We ran r2SCAN+rVV10 on rescaled rev-vdW-DF2 geometries on N out-diffusion at Al-terminated RuAl(100) (9.8 N/nm² adlayer (7/cell), weakest-bound atom, 2.15–4.3 Å deep → subsurface ≤ 2.15 Å deep, most stable site of each range, rest on the surface) (remark: not checked against measurements; the saddle leads to a state with another adatom moved; not the effective barrier, as the route passes a lower minimum that would trap the atom) and found that its energy of the saddle point relative to the starting site (without zero-point energy) is 2.03 eV. When the etch step (*O)3Si(OCH3) + HCl(g) → (*O)2SiCl(OCH3) + *OH (HCl breaking the Si-O back bond) on α-cristobalite SiO2(101) with 4.9 × 10¹⁴ OCH3 cm⁻² (1.63 nm² surface cell) is calculated with r2SCAN+rVV10, the zero-point correction to the activation barrier (from the adsorbed state) is 0.07 eV, the zero-point correction to the transition-state energy (relative to the separated reactants) is 0.12 eV, the zero-point correction to the adsorption energy before reaction is 0.05 eV and the zero-point correction to the reaction energy (from the separated reactants to the product) is 0.12 eV.